Computed values

According to r²SCAN, Ir6K3Ge5Si in #44 has a density of 9.34 g/cm³, an energy above competing phases of 28 meV/atom, a cohesive energy of 5.02 eV/atom and a states at Fermi level of 0.34 per eV per atom.

According to HSE, ThZr2N4 in Pnma has a theoretical least direct gap of 1.19 eV and a theoretical band gap with spin-orbit coupling of 1.18 eV.

According to r²SCAN, ScAsS in #129 has a net magnetic moment of 0.00 μB/atom.

At the the study of a defect (r2SCAN+rVV10, against HSE06's band edges) level, Ge on As's site in As3S4Cl in Pmn21 shows a dopant's formation energy in mid-gap of 1.08 eV.

According to G0W0@r2SCAN, before the exciton, rock salt RaO has a theoretical band gap by G0W0, before the exciton of 3.57 eV.

According to r²SCAN, GaAl2N3 in Cc has a formation energy of -1.29 eV/atom.

According to r2SCAN's harmonic phonons, and in part a learned potential's expansion of a structure that it relaxed and DFT didn't, antifluorite Rb2Se in #225 has a zero-point shift of the gap, with r2SCAN's phonons of -179 meV, a shift of the gap at 300 K from the static crystal's, with r2SCAN's phonons of -431 meV and a change of the gap with temperature near 300 K, with r2SCAN's phonons of -1.074 meV/K.

According to HSE, Sr3As2S6 in #14 has a theoretical band gap of 2.73 eV.

At the r²SCAN level, CoTcThSi2 in #119 shows a density of 8.87 g/cm³, an energy above competing phases of 2 meV/atom, a cohesive energy of 5.97 eV/atom and a states at Fermi level of 0.68 per eV per atom.

According to RPBE, Pd3LaS4 (211) in #223 has an adsorption energy of O by RPBE of 0.81 eV, an adsorption energy of CO by RPBE of -0.78 eV and an adsorption energy of O less that of CO by RPBE of 1.59 eV.

According to derived from HSE06, and from the study of self-trapping (r2SCAN+rVV10, with the carrier's self-interaction removed), with any spin-orbit correction, TiGe2F8 in Pc has a theoretical band gap, with any spin-orbit shift, less the depth of the self-trapped hole's level of 1.23 eV.

According to r²SCAN, Ag14Sb12O37 in #148 has a net magnetic moment of 0.00 μB/atom.

At the GGA-PBEsol level, Ti5ScN3 (010) in #12 shows a work function of 3.13 eV.

At the r²SCAN level, Be3Ni9Si4 in #221 shows a shear modulus of 58 GPa and a Young's modulus of 160 GPa.

At the GGA-PBEsol level, NbThC2 in #62 shows a formation energy of -0.47 eV/atom.

At the the study of a defect in HSE06 (with r2SCAN's lattice and size correction) level, a Vac_N center in GaZn2Li5N4 in #82 shows a defect's donor level by HSE06, below the conduction-band bottom of 0.14 eV and a distance of the anion vacancy's deepest level from a band edge, by HSE06 of 0.40 eV.

According to r2SCANh, IrGa7In6Ag14O28 in #147 has a net magnetic moment of 0.00 μB/atom.

At the r²SCAN level, PtPdB in #19 shows a net magnetic moment of 0.00 μB/atom.

Experiment gives MnB (Pnma) a density of 6.45 g/cm³ (FeB type, directly measured, not X-ray, direct density measurement). According to r²SCAN, β-MnB has a density of 6.56 g/cm³, an energy above competing phases of -81 meV/atom, a cohesive energy of 5.18 eV/atom and a states at Fermi level of 0.19 per eV per atom.

At the r2SCAN, against HSE06's band edges level, a N_O center in CuDyO2 in #166 (remark: 4f levels left out) shows a dopant acceptor level above the valence-band top of 1.36 eV and a defect's deepest level, from the nearer band edge of 1.36 eV.

According to r²SCAN, a H_i center in AlReGe in #129 (remark: may include the filling of a band) has a binding energy of one added H atom of -1.17 eV.

At the GGA-PBEsol level, Zr5N6 in #166 shows a density of 6.28 g/cm³, an energy above competing phases of 127 meV/atom and a states at Fermi level of 0.20 per eV per atom.

At the r²SCAN level, Ta3Re3O in Fd-3m shows a density of 17.79 g/cm³, an energy above competing phases of 407 meV/atom, a cohesive energy of 7.64 eV/atom and a states at Fermi level of 0.90 per eV per atom.

At the r²SCAN level, Ac2Se3 in #62 shows a shear modulus of 28 GPa and a Young's modulus of 72 GPa.

At the r²SCAN level, V2NiO4 in #74 shows a net magnetic moment of 0.00 μB/atom.

At the r²SCAN level, Cu7Si6O18 (11-20) in #146 shows a surface energy of 0.67 J/m2.

At the r2SCAN+rVV10 level, NaCl-type BiSc shows a bulk modulus of 66 GPa.

At the r²SCAN level, Sn3HfO8 in #10 shows a density of 7.50 g/cm³, an energy above competing phases of 13 meV/atom and a cohesive energy of 5.58 eV/atom.

At the r²SCAN level, NiRh3 in P63/mmc shows a bulk modulus of 250 GPa.

At the r2SCAN+U level, the (110) surface of GeMo2O5 in C2/c shows a surface energy of 1.29 J/m2.

At the r²SCAN level, the (001) surface of SrMgPd in Pnma shows a work function of 2.53 eV.

At the r2SCAN, for its lowest face level, monoclinic ZrO2 shows a surface energy of 1.16 J/m² and an ionisation energy of the face of 6.83 eV.